First-principles data

| compound | system | theory | remark | result |
|---|---|---|---|---|
| Si-I | S–vacancy pair, charge +1, spin 1/2, about Cs symmetry, nucleus: Si with 3 Si at 2.34 Å, with the most spin | DFT-HSE06 | - | net spin within the atom's Voronoi cell 0.541 electrons; site-projected net spin of s character (PAW sphere) 0.036 electrons; spin-up minus spin-down p occupation in the atom's PAW sphere 0.179 electrons; d contribution to the site's PAW-sphere spin magnetisation -0.002 electrons |
| Lu-doped wurtzite AlN with Lu on 8.33% of cation sites | (0001) film at -3% biaxial strain, one quasi-random Al44Lu4N48 cell, uniform polarization reversal through the layered hexagonal structure | DFT (LDA) | not checked against measurements | polarization reversal barrier 638.6 meV per formula unit; relative energy of the reversed state (initial state = 0, dopants not redistributed) 0.2 meV per formula unit; P$_s$ = ΔP/2 along the c axis 145.3 μC/cm² |
| gaseous SiHFBrI | name: bromofluoroiodosilane | PBE0-D3(BJ)//ωB97X-D3(BJ) | - | ionisation energy (vertical) 9.99 eV; AIE 9.76 eV |
| AlH3(NMe3) adsorbed on bare CoSi2(111), ending in a Si-Co-Si trilayer | coverage 0.91 per nm², reacted: split into AlC3H11N (on Co and Si) and H (on Co), 1 Al-H bond opened | vdW-DF2 | not checked against measurements; other products may be lower | E$_{ads}$ for reactive adsorption from the gas phase (negative if exothermic) -1.09 eV |